Q: What does r²SCAN+D4 give for Be (space group P6_3/mmc, no. 194)?
A: The D(E) averaged from about 0.2 eV below to about 0.2 eV above EF is 0.056 states/eV per atom.

Q: What does WC give for Ru2NbAl (space group P4/mmm, no. 123)?
A: The D(E) averaged from about 0.2 eV below to about 0.2 eV above EF is 0.300 states/eV per atom and the mean Fermi velocity ⟨vF⟩ is 4.525 10⁵ m/s.